triclinic Cu₆Ir in P1̄ / HSE06 / electronic density of states near the Fermi level (within about 0.4 eV): 0.354 states/eV per atom
tetragonal Al₃Fe₂Ni in P4/mmm, Pb_Al center (next to 6 Al and 8 Fe), 1 in 12 / AM05 / electronic density of states near the Fermi level (within about 0.4 eV): 0.864 states/eV per atom / spin polarisation near the Fermi level: -18.88 % / highest spin magnetic moment among all atomic sites: 0.234 μB
trigonal Ca₃SrZn₈ in P3m1, neutral V_Zn center (site 1 of 4), 36-atom cell / HSE12 / electronic density of states near the Fermi level (within about 0.4 eV): 0.378 states/eV per atom
Ba2Ag4Ga3Al in C222, neutral Al-on-Ag antisite (site 1 of 3), 30-atom cell / HSE12 / electronic density of states near the Fermi level (within about 0.4 eV): 0.436 states/eV per atom
GeSbTe3, As substituting for Ge in a sheet, 25% As / PBEsol (remark: doubtful) / electronic density of states near the Fermi level (within about 0.4 eV): 0.432 states/eV per atom
tetragonal Ge₂Mn₂Yb in I4/mmm, neutral V_Ge center, 25-atom cell / PBEsol+SOC (remark: 4f moments left out) / electronic density of states near the Fermi level (within about 0.4 eV): 0.684 states/eV per atom / net magnetic moment of the simulation cell (spin only): 21.99 μB / highest spin magnetic moment among all atomic sites: 2.575 μB / largest absolute orbital contribution to an atom's magnetic moment: 0.020 μB
trigonal K₃O₉Ta₂Ti in P3̄m1, neutral V_Ta center, 30-atom cell / r²SCAN (remark: doubtful: the cell, or its vacuum, may be too small for this result) / electronic density of states near the Fermi level (within about 0.4 eV): 0.360 states/eV per atom
IrSn in P-3m1, Be substituting for Sn, 1 in 18 / PBEsol / electronic density of states near the Fermi level (within about 0.4 eV): 0.422 states/eV per atom
tetragonal AuFe₂Hf₅ in I4/mcm, neutral V_Au center, 32-atom cell / optB86b-vdW / electronic density of states near the Fermi level (within about 0.4 eV): 0.911 states/eV per atom
hexagonal CaPd₂Sn in P6₃/mmc, neutral V_Ca center, 32-atom cell / PBEsol / electronic density of states near the Fermi level (within about 0.4 eV): 0.495 states/eV per atom
SrScAg2 in P4/mmm / PBEsol / electronic density of states near the Fermi level (within about 0.4 eV): 0.786 states/eV per atom
monoclinic SnTe₂Y₃ in C2/m / PBEsol / electronic density of states near the Fermi level (within about 0.4 eV): 0.342 states/eV per atom